Calculations on La2PTe (space group P4/mmm, tetragonal) with LDA yield an enthalpy of mixing ΔH_mix from the Fm-3m end members LaTe and LaP of 42.32 meV/atom.
Calculations on La4PTe3 (space group Pm-3m, cubic) with optB88-vdW (remark: doubtful) yield an enthalpy of mixing ΔH_mix from the Fm-3m end members LaTe and LaP of 47.42 meV/atom.